PtRbCsC2 (P3m1), neutral interstitial C, 30 atoms per supercell by DFT (r2SCAN) => largest displacement of a host atom 1.199 Å
ordered IrPt3Ge0.5Si3.5 (Pm), neutral Pt vacancy (site 3 of 6), 32 atoms per supercell by DFT (PBEsol) => near-Fermi-level density of states (DOS, window half-width ≈ 0.4 eV) 0.206 states/eV per atom
BaH2Ni3V2O10 (R-3m), substitutional Sb impurity at the Ni site, site fraction 1/6 by hybrid DFT (HSE06) (remark: not the ground state; doubtful: the moment doesn't fit the electron count, so bands are partly filled on this k-mesh) => calculated largest energy gap near the Fermi level 0.253 eV, calculated energy of the lowest unoccupied state relative to the highest occupied state 0.000 eV, net magnetic moment of the simulation cell (spin only) 8 Bohr magnetons, maximum local spin moment 1.709 Bohr magnetons
AlRbO2 (I-42d), (110) slab, film 15.8 angstroms in thickness by HSE12s => valence band maximum below the vacuum level 5.8 eV
TaPO5 (P4/nmm) by HSE06+BSE => binding energy of the lowest zero-momentum exciton 1.485 eV, E_opt (first bright exciton) 4.983 eV, BSE refractive index at 589 nm 1.989
SnCo2Mn (Fm-3m), substitutional Ti impurity at the Co site, site fraction 1/16 by PBEsol+DMFT => largest paramagnetic-state d-shell local moment at long times 3.570 Bohr magnetons, largest instantaneous d-electron local moment 3.714 Bohr magnetons
Pb6MgS7 (C2/m) by DFT (r2SCAN) => formation energy -0.8 eV/atom
La10Sn4O3 (I4/mmm), Bi substituting for Sn (9-fold site), 1 in 8 by r2SCAN+SOC => near-Fermi-level density of states (DOS, window half-width ≈ 0.4 eV) 0.852 states/eV per atom
RuV7 (Im-3m), neutral vanadium vacancy (next to 2 Ru and 6 V), 32-atom supercell, Ru-rich conditions by SevenNet-l3i5 (machine-learned potential) => defect formation enthalpy ΔHf 1.9 eV
CrAs2 (Cmc21), (010) slab, film 22.7 angstroms in thickness by DFT (r2SCAN) => specific surface energy 0.9 J m-2
Ba3CuIn (C2/m), (010) surface, 8.6 Å film by DFT (PBEsol) => specific surface energy 0.4 J m-2
PdRuSc2 (P4/mmm), (110) slab, film 6.8 angstroms in thickness by DFT (r2SCAN) => specific surface energy 1.9 J m-2
AgPt2B (P21/m) by DFT (r2SCAN) => lattice parameter a 2.878 Å, b 5.594 Å, c 7.031 Å
Cu2Yb (P63/mmc), substitutional Pd impurity at the Cu site (site 1 of 2), site fraction 1/24 by SG4 (remark: doubtful) => near-Fermi-level density of states (DOS, window half-width ≈ 0.4 eV) 0.470 states/eV per atom
SnPt4 (Imma) by DFT (r2SCAN) => near-Fermi-level density of states (DOS, window half-width ≈ 0.2 eV) 0.580 states/eV per atom
Al2C (P-3m1), (11-20) surface, 7.7 Å film by DFT (PBEsol) => work function Φ 4.6 eV
ordered PbSe0.625S0.125Te0.25 (F222) by EV93 (remark: doubtful: the cell's symmetry or starting geometry may have kept it from a lower structure) => calculated VBM–CBM gap 0.7 eV
CuLi5O4 (C2/m), substitutional Ag impurity at the Cu site, site fraction 1/7 by r2SCAN+D4 => energy of substitution 1.3 eV
ordered PbS0.6Se0.2Te0.2 (Imm2), (100) slab, film 4.3 angstroms in thickness by DFT (LDA) => calculated smallest direct gap 1.103 eV
Fe13Si2 (C2/m) by DFT (PBEsol) => atomic volume 11 A^3/atom
Ga2InBAs4 (R3m), (11-20) slab, film 5.9 angstroms in thickness by hybrid DFT (HSE06) => calculated smallest direct gap 0.669 eV
triclinic CuWO4 (P-1), (100) surface, 9.3 Å film by DFT (PBEsol) (remark: not the ground state) => magnetization M 0.0 μB per atom
ordered Ta0.5Nb0.5C (P-1), neutral C vacancy (site 5 of 5), 32 atoms per supercell by optB88-vdW => near-Fermi-level density of states (DOS, window half-width ≈ 0.4 eV) 0.356 states/eV per atom
Bi4ScMg2Ba2 (C2/m) by MACE-MPA-0 (machine-learned potential) => formation energy -0.7 eV/atom